We ran PBEsol on Ga3Al2AsSb4 in No. 44 (remark: doubtful: the gap is so narrow that the bands may be inverted) and found that its m_e* is 0.03 m_e.

We ran PBEsol on NaIrS2 in No. 194 and found that its m_e* is 0.35 m_e.

When HfPt4S10 in No. 12 is calculated with rVV10, the m_e* is 0.48 m_e.

We ran BEEF-vdW on Zn2Ga2S5 in P-3m1 and found that its m_e* is 0.19 m_e.

We ran LDA on HfSe2Br2 in No. 12 and found that its m_e* is 0.50 m_e.

When InSbO3 in No. 33 is calculated with r2SCAN+D4, the m_e* is 0.92 m_e.

We ran HSE06 on Ba2AlBiO6 in Fm-3m and found that its m_e* is 0.19 m_e.

We ran PBEsol on InAl2SbAs2 in P3m1 (remark: doubtful: the gap is so narrow that the bands may be inverted) and found that its m_e* is 0.05 m_e.

When half-Heusler ZrPdGe in No. 216 is calculated with PBEsol, the m_e* is 0.68 m_e.

When InGa2BAs4 in No. 8 is calculated with HSEsol+SOC, the m_e* is 0.10 m_e.

We ran HSE06 on MgRuSi2O6 in No. 12 and found that its m_e* is 0.46 m_e.

When ordered Sr0.2Ca0.8O in No. 12 is calculated with r2SCAN+D4 (remark: doubtful), the m_e* is 0.56 m_e.

We ran r2SCAN on RbAuSeS2 in No. 15 and found that its m_e* is 0.61 m_e.

We ran AM05 on Cs2KIrBr6 in No. 225 and found that its m_e* is 0.61 m_e.

We ran PBEsol on Rb2PdSSe in No. 44 and found that its m_e* is 0.66 m_e.

We ran rVV10 on AuTlI3Br in Cc (remark: doubtful: the gap is so narrow that the bands may be inverted) and found that its m_e* is 0.39 m_e.

When Na2ZrF6 in No. 162 is calculated with LDA (VWN), the m_e* is 5.48 m_e.

We ran r2SCAN+D3(BJ)-ATM on AuRhF4 in No. 65 and found that its m_e* is 0.73 m_e.

When SrCa5P3At3 in No. 8 is calculated with r2SCAN+D3(BJ) (remark: doubtful), the m_e* is 0.49 m_e.

We ran r2SCAN on LiClF2 in No. 12 and found that its m_e* is 1.18 m_e.

We ran LDA on HSbS2 in No. 12 and found that its m_e* is 0.34 m_e.

When Na2CsNbO4 in I-42m is calculated with r2SCAN+D3(BJ), the m_e* is 0.63 m_e.

We ran MS-B86bl on RbBaSbCl6 in P312 and found that its m_e* is 1.98 m_e.

We ran r2SCAN on Sr3AsIBr2 in No. 123 and found that its m_e* is 0.37 m_e.